DFT results

Calculations on La3 Rh4 Y1 in Cm, monoclinic with r2SCAN yield a density of 8.304 g cm⁻³, an average nearest-neighbour interatomic distance of 2.874 Å, a lattice parameter a of 7.881 Å, a b of 8.308 Å, a c of 5.938 Å and a ∠(a, c) of the conventional cell of 109.3 deg.

Calculations on Au1 P1 Zr2 in Amm2, orthorhombic with r2SCAN yield a density of 9.023 g cm⁻³, an average nearest-neighbour interatomic distance of 2.630 Å, a lattice parameter a of 3.761 Å, a b of 3.798 Å, a c of 10.57 Å and a mean distance between the gold site and the 2 closest atoms of 2.550 Å.

Calculations on Cd1 Hg3 S4 in P-43m, cubic with r2SCAN yield a density of 6.730 g cm⁻³, an average nearest-neighbour interatomic distance of 2.557 Å, a lattice parameter a of 5.924 Å, a mean separation ⟨d⟩ between cadmium and its 4 closest neighbors of 2.549 Å and a mean separation ⟨d⟩ between mercury and its 4 closest neighbors of 2.570 Å.

With r2SCAN, we obtain for La5YMo2O12 in P1 (remark: not the ground state) a density of 6.089 g cm⁻³, an average nearest-neighbour interatomic distance of 2.211 Å, a lattice parameter a of 6.817 Å, a b of 6.862 Å, a c of 6.865 Å and a mean separation ⟨d⟩ between yttrium and its 6 closest neighbors of 2.308 Å.

Calculations on N2 Ti3 W1 in Imma, orthorhombic with r2SCAN yield a density of 8.063 g cm⁻³, an average nearest-neighbour interatomic distance of 2.042 Å, a lattice parameter a of 6.021 Å, a b of 6.970 Å, a c of 6.978 Å and a mean distance between the tungsten site and the 3 closest atoms of 2.081 Å.

Calculations on Br1 Cl5 Cs3 Lu1 in P1, triclinic with r2SCAN yield a density of 3.580 g cm⁻³, an average nearest-neighbour interatomic distance of 2.857 Å, a lattice parameter a of 7.620 Å, a b of 7.755 Å, a c of 8.404 Å and a mean radius of the first coordination shell around the cesium site of 3.580 Å.

Calculations on PdNiGa in P4/nmm with r2SCAN yield a density of 9.727 g cm⁻³, an average nearest-neighbour interatomic distance of 2.436 Å, a lattice parameter a of 3.536 Å, a c of 6.412 Å and a mean distance between the gallium site and the 9 closest atoms of 2.494 Å.

With r2SCAN, we obtain for Hf1 Ni1 Ti1 W3 in R3m, rhombohedral a density of 14.03 g cm⁻³, an average nearest-neighbour interatomic distance of 2.734 Å, a lattice parameter a of 5.167 Å, a c of 12.85 Å, a mean separation ⟨d⟩ between nickel and its 6 closest neighbors of 2.610 Å and a mean separation ⟨d⟩ between tungsten and its 6 closest neighbors of 2.592 Å.